## VNiSi (P-62m)
r²SCAN results
remark: not the ground state
density of electronic states g(E) within roughly 0.2 eV on either side of the Fermi level: 0.469 states/eV per atom
spin polarization around the Fermi energy: 10.47 %
G_Hill: 121.7 GPa
polycrystalline Young's modulus (Hill): 301.9 GPa
largest single-site spin moment (m_max): 1.294 Bohr magnetons
total energy with respect to the Pnma structure: -2.15 meV/atom

## PtCo₃Ag₃Cu (P-4m2, no. 115)
PBEsol results
density of electronic states g(E) within roughly 0.2 eV on either side of the Fermi level: 1.120 states/eV per atom
spin polarization around the Fermi energy: -74.13 %
largest single-site spin moment (m_max): 1.758 Bohr magnetons
E_MCA (positive: easy axis, negative: easy plane): -0.142 meV/atom
uniaxial magnetocrystalline anisotropy constant K_u (positive for easy axis): -1.681 MJ/m³
orbital moment of the most magnetic element: 0.102 Bohr magnetons

## HfPo (F-43m, no. 216)
WC results
density of electronic states g(E) within roughly 0.2 eV on either side of the Fermi level: 1.895 states/eV per atom

## NiPd₃ (Cmmm, no. 65), in the unit cell of PtPd₃
WC results
density of electronic states g(E) within roughly 0.2 eV on either side of the Fermi level: 1.805 states/eV per atom
⟨v_F⟩: 2.391 10⁵ m/s
spin polarization around the Fermi energy: -58.63 %
largest single-site spin moment (m_max): 0.941 Bohr magnetons

## MnPtNiGa (F-43m)
PBEsol results
density of electronic states g(E) within roughly 0.2 eV on either side of the Fermi level: 0.617 states/eV per atom
⟨v_F⟩: 4.703 10⁵ m/s
spin polarization around the Fermi energy: -28.99 %
largest single-site spin moment (m_max): 3.507 Bohr magnetons

## Ir₂PtGa₃ (P4/mmm, no. 123)
MS-PBEl results
remark: doubtful: the cell isn't fully relaxed
density of electronic states g(E) within roughly 0.2 eV on either side of the Fermi level: 0.498 states/eV per atom

## Y₂TaNbSn₂ (P-4m2, no. 115)
HISS results
density of electronic states g(E) within roughly 0.2 eV on either side of the Fermi level: 0.803 states/eV per atom

## TiMo₃W₂PtAl (Pm, no. 6)
rMS-RPBEl results
density of electronic states g(E) within roughly 0.2 eV on either side of the Fermi level: 0.987 states/eV per atom

## CoNi₂InSb (P-6m2, no. 187)
PBEsol results
density of electronic states g(E) within roughly 0.2 eV on either side of the Fermi level: 0.882 states/eV per atom
G_Hill: 58.13 GPa
polycrystalline Young's modulus (Hill): 154.1 GPa
stiffness matrix element C11: 243.0 GPa
stiffness matrix element C12: 155.4 GPa
stiffness matrix element C13: 66.39 GPa

## RbLiIrCl₆ (P312, no. 149), in the unit cell of CsLiIrCl₆
PBEsol results
density of electronic states g(E) within roughly 0.2 eV on either side of the Fermi level: 0.766 states/eV per atom
spin polarization around the Fermi energy: -74.72 %
largest single-site spin moment (m_max): 0.555 Bohr magnetons

## CsNbCl₃ (P6₃/mmc, no. 194)
PBEsol results
remark: doubtful: a missing or small moment may come from starting with too little spin, or none
density of electronic states g(E) within roughly 0.2 eV on either side of the Fermi level: 0.390 states/eV per atom

## Ba₂RuPbS₆ (P4/mmm, no. 123), at p = 1 GPa
HSE06 results
density of electronic states g(E) within roughly 0.2 eV on either side of the Fermi level: 0.165 states/eV per atom
largest single-site spin moment (m_max): 2.158 Bohr magnetons